DFT results

gas-phase silylation Ir(hfac)(CO)2 + SiH4 → Ir(SiH3)(CO)2 + Hhfac, Hhfac: hexafluoroacetylacetone (enol), hfac: hexafluoroacetylacetonate
functional: ωB97X-D3(BJ)
reaction entropy ΔS_r (298 K, 1 bar): 65.8 J/(mol K)
zero-point energy correction to the reaction enthalpy: 7.4 kJ/mol

Mo(110)–amorphous SiO2–Mo(110) junction with O added at an areal density of 1.8 nm⁻², Si atom (bonded to 3 O at 1.64 to 1.70 Å and 1 N at 1.74 Å; bonded to the added N; 3.0 Å into the amorphous SiO2 from the electrode's outer plane) at N on O's site (1.5 Å outside the electrode's outer plane) in a stack
functional: PBEsol ΔSCF on r²SCAN geometries
remark: atoms' shifts narrowly missed their lab check; one small model of the interface; the stack has a lower, rebuilt form; the oxide's binding energies are probably too high
Si 2p XPS peak position in binding energy (E_F = 0, calibrated to one measured peak): 102.39 eV